First-principles data

According to r²SCAN+rVV10, a single Mo adatom on the Mo_0.75Mg_0.25 surface alloy on Mo(110) (alloyed in the top layer only) (remark: not checked against measurements; the added element's arrangement is assumed) has a minimum activation energy for surface diffusion by hopping of 1.764 eV and an adatom–surface atom exchange barrier, E_ex of 1.922 eV.

At the RPBE level, a single Ir adatom on the Ir_0.75Co_0.25 surface alloy on Ir(111) (alloyed in the top layer only) (remark: not checked against measurements; the added element's arrangement is assumed) shows a minimum activation energy for surface diffusion by hopping of 0.354 eV.

At the PBEsol level, a single Cu adatom on a coherently strained Ta bilayer on a substrate of W(110) (remark: not checked against measurements; the added element's arrangement is assumed) shows a minimum activation energy for surface diffusion by hopping of 0.320 eV.

According to PBEsol, a single Mo adatom on two layers of pseudomorphic Zn on Cu(111) (remark: not checked against measurements; the adatom is metastable, as it's lower once it enters or rearranges the surface; functionals disagree on its spin; the added element's arrangement is assumed) has a minimum activation energy for surface diffusion by hopping of 0.620 eV.

At the RPBE level, a single Mo adatom on Ta(110) with Ir in a quarter of its top layer (remark: not checked against measurements; the added element's arrangement is assumed) shows a minimum activation energy for surface diffusion by hopping of 1.450 eV and an adatom–surface atom exchange barrier, E_ex of 1.174 eV.

At the PBEsol level, a single Cu adatom on the Ru(0001) surface whose outermost layer is one-quarter Pt (remark: not checked against measurements; the added element's arrangement is assumed) shows a minimum activation energy for surface diffusion by hopping of 0.207 eV.

According to RPBE, Ti_1 on Ni(111) (remark: the same calculation in r2SCAN+rVV10 missed its lab check on barriers) has a minimum activation energy for surface diffusion by hopping of 0.119 eV.

At the HSE06//r²SCAN+rVV10 level, a single Ir adatom on Si(111), with one Cl on each top Si atom (remark: the same calculation in r2SCAN+rVV10 missed its lab check on barriers; it lies within the top layers, so is no ordinary adatom; the saddle lies beneath the surface; may depend on the cell and k-mesh) shows a minimum activation energy for surface diffusion by hopping of 0.435 eV.